Calculations on atomic N adsorbed on bare β-Mo2N(001) (coverage 0.69 per nm²) with vdW-DF2 (remark: the surface is metastable, as it has a lower form) yield a shortest interfacial N-Mo bond, adsorbate N to substrate Mo of 2.15 angstrom.
Calculations on HfCp(NMe2)3 adsorbed on bare Mo(110) (associative (non-dissociative) adsorption at 0.89 nm⁻²) with rev-vdW-DF2 yield a shortest interfacial N-Mo bond, adsorbate N to substrate Mo of 2.27 angstrom.